Relaxed structures from a DFT study of a Si vacancy near the interface of Al2O3 on Si(001)

They can include metastable forms and reference structures, such as a clean host or a free molecule. Learned potentials proposed many of the starting structures, and made any amorphous part.

A periodic cell (Al54H4O93Si103, charge +1, net moment 1 μB), relaxed in r2SCAN:
254
Lattice="10.8885 0 0 0 10.8885 0 0.0498 0.3116 31.9149" pbc="T T T"
O 3.979 7.029 0.121
O 1.177 4.036 0.29
Si 8.528 2.761 0.401
Si 5.121 5.913 0.519
Si 6.051 10.514 0.483
O 9.405 4.158 0.632
Si 7.766 8.826 0.644
Si 10.713 0.447 0.672
Si 2.539 3.144 0.702
Si 2.937 8.107 0.784
Si 10.872 4.544 1.363
Si 7.008 1.514 1.803
Si 6.833 7.006 1.807
Si 1.21 6.759 1.901
Si 9.525 9.732 1.904
Si 1.529 1.463 1.956
Si 4.11 4.339 1.955
Si 4.312 9.637 1.966
Si 5.568 2.898 3.14
Si 0.236 3.006 3.23
Si 8.201 5.729 3.246
Si 0.055 8.335 3.211
Si 2.917 0.12 3.263
Si 8.271 0.244 3.324
Si 2.77 5.675 3.347
Si 5.607 8.32 3.365
Si 6.889 4.284 4.547
Si 4.224 1.566 4.586
Si 9.65 1.675 4.568
Si 9.588 7.029 4.622
Si 1.458 9.698 4.569
Si 1.512 4.274 4.721
Si 4.166 7.022 4.67
Si 6.945 9.724 4.683
Si 0.12 0.246 5.902
Si 5.55 0.207 5.99
Si 2.874 2.895 6.012
Si 8.256 2.966 5.955
Si 5.536 5.627 5.965
Si 0.081 5.654 5.983
Si 2.796 8.378 5.996
Si 8.284 8.378 6.042
Si 1.467 1.545 7.338
Si 6.918 1.58 7.337
Si 9.609 4.302 7.346
Si 6.891 6.993 7.346
Si 4.165 9.736 7.346
Si 9.665 9.783 7.319
Si 4.202 4.283 7.352
Si 1.449 7.012 7.353
Si 2.804 0.188 8.715
Si 8.288 0.217 8.695
Si 0.084 2.914 8.687
Si 5.553 2.939 8.703
Si 2.825 5.64 8.696
Si 8.259 5.653 8.715
Si 0.105 8.406 8.69
Si 5.526 8.363 8.699
Si 4.174 1.569 10.032
Si 1.447 4.282 10.038
Si 9.616 7.057 10.04
Si 6.915 9.729 10.039
Si 9.622 1.567 10.097
Si 6.907 4.287 10.077
Si 4.179 6.994 10.078
Si 1.445 9.728 10.099
Si 5.566 0.233 11.368
Si 2.792 2.899 11.389
Si 0.087 5.678 11.364
Si 5.581 5.662 11.446
Si 2.803 8.345 11.432
Si 8.254 8.377 11.439
Si 0.075 0.191 11.477
Si 8.227 2.915 11.452
Si 4.204 4.23 12.7
Si 9.584 4.355 12.713
Si 4.225 9.743 12.68
Si 6.871 1.538 12.842
Si 1.448 1.569 12.812
Si 1.42 6.985 12.79
Si 6.944 7.019 12.856
Si 9.562 9.734 12.854
Si 2.862 5.572 14.016
Si 2.89 0.15 14.073
Si 10.883 2.995 14.056
Si 5.564 8.469 14.107
Si 5.484 2.912 14.175
Si 8.308 5.625 14.235
Si 10.909 8.323 14.173
Si 8.189 0.197 14.279
Si 4.18 7.028 15.275
Si 1.48 4.241 15.366
Si 1.467 9.716 15.378
Si 9.532 1.712 15.522
Si 6.859 4.248 15.544
Si 4.131 1.524 15.571
Si 9.627 6.993 15.696
Si 6.806 9.725 15.719
Si 0.493 0.654 16.412
Si 2.181 2.333 16.574
Si 2.69 8.178 16.637
Si 5.718 5.956 16.655
Si 0.541 5.844 16.758
Si 7.98 2.771 17.043
Si 8.003 8.146 17.046
Si 5.622 0.465 17.084
O 1.599 7.048 17.193
O 6.875 6.956 17.319
O 6.995 1.419 17.512
H 4.92 5.412 17.771
O 3.592 8.77 17.829
H 0.186 0.392 17.852
O 2.161 2.395 18.244
O 0.433 5.069 18.203
O 8.538 8.793 18.427
O 8.3 3.377 18.486
O 5.226 0.397 18.728
Al 1.608 0.875 19.28
Al 1.06 3.651 19.254
O 1.458 10.055 19.321
Al 7.045 0.921 19.394
Al 3.731 8.293 19.477
O 8.806 0.643 19.621
O 2.504 4.7 19.591
O 5.435 7.641 19.621
Al 1.163 6.088 19.725
O 0.37 2.072 19.775
O 5.45 4.707 19.823
O 7.93 5.647 19.862
Al 6.266 6.182 20.027
O 2.249 7.505 20.034
Al 8.664 9.683 19.955
Al 7.621 3.805 20.134
O 10.687 7.252 20.094
O 6.588 2.311 20.321
O 6.92 10.215 20.342
Al 4.469 0.23 20.404
Al 0.844 8.808 20.394
O 2.919 1.061 20.482
Al 3.92 4.442 20.549
O 0.276 4.724 20.563
Al 9.833 1.617 20.681
Al 9.113 6.687 20.687
O 4.298 9.428 20.716
O 10.159 9.669 20.895
Al 6.04 8.752 20.968
O 8.076 8.154 21.095
O 9.071 3.172 21.168
O 4.145 3.056 21.613
O 6.129 6.615 21.796
O 5.216 0.75 21.946
Al 2.846 1.9 22.038
O 3.424 5.517 21.983
Al 5.856 2.511 22.056
O 6.929 4.071 22.061
Al 10.394 4.505 22.102
O 10.523 0.962 22.177
O 9.072 5.759 22.235
O 1.367 9.197 22.16
O 1.549 3.129 22.332
Al 10.657 10.045 22.61
Al 4.67 6.464 22.748
O 6.242 9.156 22.745
O 7.377 1.68 22.908
Al 2.183 4.665 22.932
Al 8.21 8.5 22.89
Al 6.67 10.949 22.942
Al 8.325 3.139 22.968
O 0.722 5.619 23.03
Al 7.228 5.601 23.082
O 9.98 8.295 23.242
O 2.124 0.912 23.298
O 3.992 7.959 23.273
Al 0.474 1.995 23.43
O 10.074 3.284 23.427
Al 2.401 8.688 23.434
O 8.352 10.24 23.414
O 7.654 7.199 23.947
O 5.27 2.704 23.954
O 5.487 5.579 24.008
Al 10.876 6.949 23.951
O 7.941 4.373 24.301
Al 4.948 9.174 24.291
O 2.996 4.114 24.377
O 10.835 10.676 24.383
O 5.684 10.813 24.504
O 1.448 7.753 24.616
Al 4.753 4.186 24.687
O 3.117 9.695 24.765
Al 1.918 0.406 25.037
Al 4.931 1.383 25.03
Al 9.167 10.566 24.983
O 0.948 2.141 25.234
O 10.312 6.024 25.41
O 3.308 1.51 25.623
Al 8.838 5.022 25.624
Al 7.345 7.717 25.584
O 5.679 8.315 25.696
Al 2.325 3.132 25.794
O 8.385 9.189 25.898
O 8.726 0.997 26.187
Al 2.051 8.47 26.182
O 7.684 6.153 26.368
O 5.737 1.87 26.533
O 4.506 4.212 26.471
O 1.998 4.918 26.531
O 1.404 10.181 26.486
Al 0.554 5.876 26.809
O 3.449 7.408 26.753
O 9.496 4.058 26.965
Al 7.206 1.181 27.072
Al 3.594 5.672 27.143
O 0.827 7.577 27.242
Al 5.097 8.054 27.451
Al 9.449 2.428 27.675
Al 4.638 2.734 27.67
O 2.67 2.778 27.682
Al 8.135 9.466 27.657
Al 0.388 10.594 27.847
O 7.067 8.121 27.928
O 5.4 6.313 28.097
Al 7.446 6.425 28.105
O 9.86 9.512 28.109
O 6.949 10.701 28.113
O 7.77 2.319 28.239
O 10.597 1.252 28.304
O 0.471 5.138 28.499
O 9.344 6.694 28.459
O 4.585 9.299 28.492
Al 10.593 7.91 28.603
O 4.327 1.217 28.742
Al 9.594 4.9 28.742
Al 1.85 4.073 28.762
Al 2.597 1.4 28.91
O 3.236 5.162 28.893
O 5.457 3.616 29.01
O 7.786 4.981 29.032
O 1.771 10.739 29.01
Al 5.367 10.663 29.142
O 9.801 3.269 29.404
Al 7.163 3.415 29.477
Al 4.911 5.253 29.464
O 1.557 2.599 29.819
O 0.475 8.389 30.021
Al 10.777 1.962 30.086
Al 1.305 9.791 30.468
O 5.757 10.952 30.812
O 0.321 0.335 31.017
O 5.574 5.608 30.989
O 7.541 3.146 31.112
H 8.249 8.781 31.167
H 3.32 3.06 31.382
O 2.501 9.513 31.622
O 9.857 2.024 31.833

A periodic cell (Al54H4O93Si103, charge +1, net moment 1 μB), relaxed in r2SCAN:
254
Lattice="10.8885 0 0 0 10.8885 0 0.0498 0.3116 31.9149" pbc="T T T"
O 1.515 4.165 0.056
O 3.983 7.107 0.078
O 9.545 1.733 0.293
Si 7.976 2.117 0.38
Si 5.078 5.951 0.513
Si 5.927 10.362 0.482
Si 7.745 8.801 0.632
Si 10.643 0.526 0.746
Si 2.675 3.13 0.654
Si 2.942 8.207 0.726
Si 0.242 4.941 0.794
Si 1.292 6.883 1.83
Si 6.795 7.008 1.806
Si 1.467 1.596 1.933
Si 9.495 9.725 1.892
Si 6.638 1.296 1.994
Si 4.094 4.386 1.982
Si 4.236 9.643 2.01
Si 0.07 3.237 2.955
Si 2.823 0.188 3.239
Si 5.443 2.938 3.236
Si 8.164 5.672 3.189
Si 0.014 8.328 3.18
Si 8.24 0.224 3.341
Si 2.729 5.724 3.328
Si 5.572 8.329 3.371
Si 9.627 1.778 4.446
Si 1.396 9.721 4.538
Si 4.112 1.577 4.628
Si 1.376 4.316 4.604
Si 6.855 4.297 4.561
Si 9.531 7.008 4.574
Si 4.124 7.04 4.668
Si 6.896 9.727 4.699
Si 0.051 0.297 5.828
Si 8.231 2.971 5.929
Si 5.491 0.222 5.99
Si 2.735 2.942 5.961
Si 5.482 5.639 5.96
Si 0.024 5.672 5.957
Si 2.745 8.406 5.973
Si 8.244 8.365 6.018
Si 1.391 1.562 7.308
Si 6.879 1.593 7.314
Si 4.118 4.291 7.311
Si 9.568 4.312 7.329
Si 1.399 7.029 7.324
Si 6.849 6.994 7.335
Si 4.115 9.743 7.338
Si 9.617 9.806 7.267
Si 2.749 0.206 8.685
Si 8.242 0.219 8.669
Si 0.03 2.921 8.677
Si 5.492 2.951 8.662
Si 2.773 5.656 8.674
Si 8.216 5.655 8.701
Si 0.059 8.43 8.654
Si 5.483 8.367 8.686
Si 4.132 1.573 10.004
Si 1.406 4.286 10.02
Si 9.579 7.067 10.012
Si 6.878 9.731 10.022
Si 9.575 1.565 10.08
Si 6.855 4.288 10.05
Si 4.138 6.995 10.061
Si 1.402 9.736 10.074
Si 5.525 0.236 11.345
Si 0.047 5.684 11.343
Si 2.758 2.902 11.368
Si 8.179 2.914 11.429
Si 5.542 5.662 11.431
Si 2.764 8.349 11.41
Si 8.221 8.377 11.421
Si 0.037 0.192 11.462
Si 4.173 4.223 12.685
Si 9.547 4.351 12.69
Si 4.193 9.739 12.66
Si 6.835 1.533 12.826
Si 1.419 1.565 12.793
Si 1.388 6.982 12.771
Si 6.916 7.013 12.839
Si 9.535 9.727 12.842
Si 10.854 2.991 14.034
Si 2.83 5.564 13.995
Si 2.864 0.145 14.058
Si 5.538 8.465 14.088
Si 5.456 2.905 14.165
Si 8.279 5.615 14.223
Si 10.886 8.316 14.165
Si 8.159 0.189 14.26
Si 4.161 7.013 15.249
Si 1.457 4.225 15.35
Si 1.452 9.705 15.37
Si 9.512 1.699 15.499
Si 6.838 4.232 15.538
Si 4.115 1.507 15.563
Si 9.612 6.973 15.685
Si 6.788 9.712 15.705
Si 0.467 0.639 16.401
Si 2.163 2.314 16.558
Si 5.695 5.944 16.642
Si 2.685 8.163 16.623
Si 0.532 5.825 16.756
Si 7.973 2.752 17.034
Si 7.99 8.129 17.03
Si 5.617 0.449 17.083
O 1.586 7.038 17.165
O 6.859 6.942 17.288
O 6.992 1.4 17.502
H 0.157 0.374 17.839
H 4.891 5.411 17.76
O 3.617 8.729 17.805
O 2.165 2.37 18.226
O 0.452 5.043 18.197
O 8.536 8.77 18.406
O 8.318 3.352 18.471
O 5.234 0.368 18.724
Al 1.636 0.845 19.274
Al 1.068 3.619 19.256
O 1.506 10.023 19.28
Al 7.059 0.886 19.395
Al 3.763 8.259 19.458
O 8.819 0.609 19.61
O 2.513 4.662 19.599
O 5.465 7.61 19.61
Al 1.182 6.05 19.731
O 0.391 2.035 19.768
O 5.449 4.69 19.813
O 7.949 5.61 19.851
Al 8.681 9.643 19.947
Al 6.288 6.147 20.031
O 2.277 7.465 19.998
Al 7.658 3.769 20.136
O 10.711 7.214 20.081
O 6.612 2.284 20.315
O 6.936 10.175 20.329
Al 0.884 8.771 20.356
Al 4.488 11.082 20.411
O 2.943 1.039 20.473
Al 3.932 4.417 20.556
O 0.282 4.69 20.563
Al 9.853 1.576 20.673
Al 9.138 6.644 20.687
O 4.317 9.39 20.709
O 10.206 9.64 20.834
Al 6.063 8.713 20.97
O 8.103 8.114 21.089
O 9.091 3.125 21.164
O 4.176 3.024 21.601
O 6.152 6.588 21.793
O 5.256 0.713 21.94
Al 2.867 1.893 22.021
O 3.441 5.476 22.004
Al 5.882 2.478 22.058
O 6.955 4.036 22.063
Al 10.427 4.483 22.121
O 1.41 9.148 22.124
O 10.557 0.92 22.156
O 9.081 5.707 22.225
O 1.581 3.124 22.351
Al 10.696 9.991 22.552
Al 4.695 6.434 22.748
O 6.262 9.112 22.747
O 7.395 1.655 22.926
Al 8.22 8.414 22.905
Al 6.715 10.91 22.938
Al 8.356 3.105 22.969
Al 2.192 4.658 22.971
O 0.738 5.616 23.041
Al 7.246 5.554 23.099
O 10.011 8.256 23.188
O 2.155 0.905 23.27
O 4.018 7.912 23.287
O 8.4 10.182 23.312
Al 0.505 1.931 23.429
O 10.11 3.237 23.425
Al 2.453 8.696 23.426
O 5.253 2.693 23.947
O 5.508 5.532 23.992
Al 10.923 6.967 23.973
O 7.675 7.115 23.992
O 7.974 4.326 24.321
Al 4.999 9.147 24.283
O 10.911 10.594 24.326
O 2.958 4.149 24.47
O 5.765 10.788 24.515
O 1.494 7.783 24.629
O 3.217 9.766 24.645
Al 4.746 4.173 24.691
Al 9.248 10.365 24.869
Al 2.034 0.34 24.993
Al 5.006 1.359 25.036
O 0.983 2.033 25.24
O 10.297 6.124 25.392
O 3.373 1.494 25.622
Al 8.899 5.04 25.595
Al 7.427 7.63 25.684
O 5.735 8.257 25.675
Al 2.308 3.054 25.819
O 8.622 8.957 25.759
O 8.623 0.523 26.178
Al 1.97 8.344 26.274
O 5.835 1.934 26.509
O 4.522 4.311 26.47
O 7.792 6.067 26.514
O 1.498 10.127 26.49
O 1.835 4.822 26.716
O 9.904 4.206 26.825
O 3.468 7.382 26.778
Al 0.256 5.688 26.989
Al 7.338 1.28 27.061
Al 3.431 5.649 27.061
O 0.762 7.456 27.3
Al 5.216 8.061 27.439
Al 8.263 9.694 27.393
Al 4.728 2.809 27.628
O 2.786 2.798 27.67
O 7.279 8.239 27.733
Al 0.438 10.771 27.733
Al 9.664 2.903 27.922
O 7.951 2.6 28.01
O 9.961 9.666 28.037
O 10.693 1.486 28.19
O 7.065 10.851 28.186
O 5.685 6.491 28.289
Al 7.642 6.535 28.254
O 4.69 9.364 28.404
Al 10.619 8.069 28.63
O 4.467 1.291 28.748
Al 1.915 4.177 28.733
O 0.457 5.167 28.804
O 3.335 5.238 28.837
O 9.398 6.851 28.828
Al 2.752 1.479 28.91
O 5.577 3.726 28.908
O 1.751 10.925 29.015
Al 5.477 10.703 29.099
O 7.958 5.085 29.334
Al 7.254 3.506 29.378
Al 5.006 5.344 29.423
O 9.864 3.32 29.667
O 1.72 2.682 29.816
Al 9.782 5.253 29.804
Al 0.1 2 29.965
O 0.507 8.558 30.046
Al 1.296 9.971 30.471
O 5.677 10.874 30.83
O 7.365 2.755 30.921
O 0.238 0.529 31.037
O 5.513 5.535 31.045
H 8.204 8.772 31.15
H 3.557 2.889 31.464
O 10.065 5.431 31.555
O 2.505 9.672 31.616

A periodic cell (Al54H4O93Si103, charge +1, net moment 1 μB), relaxed in r2SCAN:
254
Lattice="10.8885 0 0 0 10.8885 0 0.0498 0.3116 31.9149" pbc="T T T"
O 1.41 4.069 0.067
O 3.901 6.971 0.103
Si 4.986 5.807 0.548
Si 10.335 0.324 0.571
Si 2.499 2.975 0.703
Si 2.857 8.087 0.705
Si 7.637 8.553 0.722
Si 0.169 4.904 0.795
Si 5.904 10.175 0.756
Si 1.225 6.793 1.844
Si 1.129 1.498 1.883
Si 6.672 6.817 1.901
Si 9.427 9.527 1.889
Si 6.622 1.179 1.993
Si 3.984 4.224 1.978
Si 4.045 9.527 2.03
Si 10.786 3.198 2.974
Si 2.614 0.13 3.19
Si 5.367 2.792 3.211
Si 8.098 5.524 3.245
Si 10.829 8.201 3.218
Si 8.228 0.134 3.309
Si 2.67 5.622 3.323
Si 5.482 8.261 3.384
Si 9.546 1.691 4.471
Si 3.982 1.479 4.585
Si 1.28 4.241 4.594
Si 6.751 4.162 4.575
Si 9.439 6.903 4.607
Si 1.296 9.628 4.557
Si 4.037 6.957 4.675
Si 6.84 9.667 4.676
Si 10.86 0.22 5.849
Si 2.644 2.861 5.945
Si 5.39 0.138 5.956
Si 8.134 2.862 5.952
Si 5.406 5.553 5.958
Si 10.833 5.584 5.978
Si 2.659 8.321 5.983
Si 8.156 8.293 6.021
Si 1.32 1.486 7.315
Si 6.771 1.5 7.317
Si 4.029 4.213 7.303
Si 9.483 4.219 7.335
Si 6.771 6.913 7.336
Si 1.314 6.951 7.337
Si 4.043 9.66 7.333
Si 9.53 9.73 7.277
Si 2.686 0.135 8.686
Si 8.153 0.143 8.675
Si 10.845 2.845 8.685
Si 5.409 2.882 8.663
Si 2.698 5.582 8.679
Si 8.146 5.582 8.703
Si 5.411 8.291 8.688
Si 10.87 8.362 8.662
Si 4.061 1.506 10.011
Si 1.332 4.217 10.026
Si 9.507 6.998 10.018
Si 6.803 9.656 10.03
Si 9.497 1.494 10.083
Si 6.781 4.22 10.05
Si 4.066 6.924 10.065
Si 1.333 9.671 10.076
Si 10.872 5.625 11.35
Si 5.462 0.176 11.351
Si 2.691 2.841 11.372
Si 8.113 2.855 11.432
Si 5.479 5.602 11.434
Si 2.7 8.29 11.412
Si 8.156 8.316 11.429
Si 10.86 0.132 11.465
Si 4.111 4.164 12.686
Si 9.483 4.295 12.694
Si 4.128 9.682 12.665
Si 1.357 1.509 12.798
Si 6.777 1.475 12.831
Si 1.326 6.928 12.777
Si 6.854 6.958 12.847
Si 9.474 9.669 12.848
Si 10.801 2.944 14.037
Si 2.779 5.517 13.996
Si 5.485 8.421 14.094
Si 2.808 10.983 14.064
Si 5.401 2.855 14.165
Si 8.227 5.57 14.229
Si 10.833 8.269 14.174
Si 8.109 0.141 14.269
Si 4.109 6.969 15.252
Si 1.404 4.186 15.35
Si 1.395 9.665 15.383
Si 9.466 1.656 15.506
Si 6.781 4.191 15.535
Si 4.07 1.458 15.565
Si 9.562 6.93 15.698
Si 6.738 9.669 15.717
Si 0.421 0.604 16.421
Si 2.124 2.28 16.557
Si 5.647 5.904 16.645
Si 2.644 8.13 16.626
Si 0.494 5.793 16.76
Si 7.933 2.731 17.028
Si 7.943 8.091 17.046
Si 5.584 0.42 17.096
O 1.549 7.005 17.188
O 6.817 6.892 17.311
O 6.96 1.377 17.509
H 4.834 5.376 17.758
O 3.594 8.71 17.788
H 0.116 0.348 17.861
O 2.162 2.359 18.223
O 0.428 5.016 18.205
O 8.492 8.752 18.416
O 8.278 3.353 18.457
O 5.213 0.351 18.741
Al 1.642 0.851 19.282
Al 1.078 3.62 19.257
O 1.538 10.027 19.28
Al 7.045 0.891 19.401
Al 3.761 8.281 19.451
O 8.809 0.618 19.61
O 2.53 4.668 19.573
O 5.468 7.645 19.586
Al 1.191 6.058 19.708
O 0.391 2.04 19.769
O 5.477 4.708 19.811
O 7.961 5.633 19.838
Al 8.677 9.651 19.947
Al 6.301 6.183 19.985
O 2.284 7.471 19.996
Al 7.64 3.791 20.124
O 10.719 7.224 20.064
O 6.605 2.295 20.318
Al 0.896 8.777 20.347
O 6.931 10.188 20.353
Al 4.485 11.082 20.431
O 2.949 1.056 20.478
Al 3.948 4.438 20.539
O 0.316 4.703 20.574
Al 9.844 1.596 20.666
Al 9.146 6.666 20.674
O 4.31 9.389 20.732
O 10.22 9.657 20.816
Al 6.062 8.711 20.986
O 9.086 3.15 21.148
O 8.122 8.136 21.092
O 4.188 3.054 21.6
O 6.158 6.643 21.757
O 5.25 0.737 21.953
Al 2.884 1.918 22.018
O 3.453 5.505 21.982
O 10.56 0.942 22.148
Al 5.889 2.503 22.057
O 6.96 4.068 22.06
Al 10.438 4.516 22.12
O 1.427 9.165 22.114
O 9.088 5.736 22.218
O 1.598 3.146 22.352
Al 10.718 10.018 22.534
Al 4.708 6.466 22.718
O 6.274 9.138 22.76
O 7.405 1.683 22.92
Al 8.241 8.443 22.902
Al 6.727 10.935 22.93
Al 8.364 3.138 22.959
Al 2.205 4.686 22.953
O 0.751 5.645 23.039
Al 7.263 5.589 23.091
O 10.031 8.288 23.185
O 2.161 0.923 23.253
O 4.044 7.931 23.305
O 8.417 10.211 23.298
Al 0.516 1.956 23.417
O 10.119 3.26 23.41
Al 2.483 8.727 23.411
O 5.28 2.734 23.953
O 5.53 5.572 23.959
Al 0.064 7.005 23.969
O 7.679 7.154 23.992
O 7.994 4.367 24.321
Al 5.024 9.179 24.298
O 0.049 10.626 24.314
O 2.977 4.185 24.455
O 5.792 10.823 24.517
O 1.532 7.811 24.619
O 3.243 9.799 24.631
Al 4.764 4.224 24.67
Al 9.274 10.39 24.847
Al 2.055 0.37 24.974
Al 5.03 1.393 25.03
O 1.007 2.07 25.231
O 10.316 6.17 25.384
O 3.392 1.52 25.592
Al 8.913 5.093 25.597
Al 7.447 7.686 25.684
O 5.763 8.345 25.734
O 8.668 8.987 25.748
Al 2.344 3.081 25.802
O 8.63 0.542 26.154
Al 2.01 8.388 26.258
O 4.559 4.399 26.439
O 5.839 1.946 26.528
O 7.811 6.131 26.521
O 1.547 10.166 26.474
O 1.879 4.849 26.726
O 9.946 4.259 26.81
O 3.514 7.486 26.838
Al 7.387 1.355 27.042
Al 0.285 5.725 26.976
Al 3.47 5.733 27.055
O 0.804 7.486 27.269
Al 8.337 9.772 27.373
Al 5.317 8.192 27.549
Al 4.78 2.906 27.61
O 2.899 2.82 27.658
O 7.337 8.333 27.747
Al 0.51 10.825 27.722
O 7.994 2.712 27.93
Al 9.716 2.966 27.921
O 10.029 9.724 28.004
O 10.737 1.532 28.154
O 7.2 10.968 28.242
Al 7.693 6.617 28.263
O 5.745 6.604 28.354
Al 10.668 8.118 28.59
Al 1.957 4.23 28.703
O 4.906 9.458 28.656
O 5.622 3.862 28.812
O 0.482 5.197 28.791
O 3.365 5.307 28.823
O 9.448 6.912 28.803
O 4.585 1.37 28.906
Al 2.851 1.533 28.936
O 1.846 10.977 28.988
Al 5.693 10.861 29.23
Al 7.279 3.605 29.308
O 8.013 5.159 29.315
Al 5.029 5.423 29.427
O 9.895 3.337 29.68
O 1.756 2.729 29.763
Al 9.813 5.299 29.798
Al 0.147 2.013 29.929
O 0.571 8.599 29.993
Al 1.382 9.993 30.431
O 7.166 2.816 30.787
O 0.314 0.527 30.98
O 6.32 0.34 31.053
O 5.499 5.484 31.062
H 8.026 8.605 31.203
O 10.051 5.508 31.534
H 3.399 2.671 31.554
O 2.569 9.585 31.564
O 9.028 1.289 31.761
Si 7.413 1.621 31.754
